{"compound": "LaAgZn2", "space_group": "Fm-3m", "system": "Sn substituting for Zn, 1 in 16", "method": "rMS-RPBEl", "electronic DOS in a window of about ±0.4 eV centered on the Fermi energy [states/eV per atom]": 0.427}
{"compound": "rock salt hafnium mononitride", "space_group": "Fm-3m", "system": "Li(Hf) defect, 25% Li-doped", "method": "rSCAN", "electronic DOS in a window of about ±0.4 eV centered on the Fermi energy [states/eV per atom]": 0.114}
{"compound": "tetragonal W4Pt4AgAu3", "space_group": "I4mm", "method": "r2SCAN", "electronic DOS in a window of about ±0.4 eV centered on the Fermi energy [states/eV per atom]": 0.408, "ΔE_mix vs. P4/nmm WPtAg and P4/nmm WPtAu [meV/atom]": -10.88}
{"compound": "tetragonal Ba2Zn4InGe3", "space_group": "P-4m2", "system": "Cd(In) defect, 1 in every 4 substituted", "method": "r2SCAN+D3(BJ)-ATM+SOC", "electronic DOS in a window of about ±0.4 eV centered on the Fermi energy [states/eV per atom]": 0.277}
{"compound": "triclinic Pt4SSe6Te", "space_group": "P1", "method": "HSE12", "electronic DOS in a window of about ±0.4 eV centered on the Fermi energy [states/eV per atom]": 0.103}
{"compound": "cubic PtGaSi", "space_group": "F-43m", "method": "r2SCAN", "electronic DOS in a window of about ±0.4 eV centered on the Fermi energy [states/eV per atom]": 0.314}
{"compound": "hexagonal Mn2Ge", "space_group": "P6_3/mmc", "system": "Sb(Ge) defect, 1 in every 12 substituted", "method": "HSE12s", "electronic DOS in a window of about ±0.4 eV centered on the Fermi energy [states/eV per atom]": 0.398, "spin polarisation of the electronic states near the Fermi level [%]": -40.75, "total spin moment ms of the cell [Bohr magnetons]": 84.6, "max. atomic spin moment ms [Bohr magnetons]": 3.761}
{"compound": "trigonal Sr3Cu4As4", "space_group": "P-3m1", "method": "LDA", "electronic DOS in a window of about ±0.4 eV centered on the Fermi energy [states/eV per atom]": 0.374}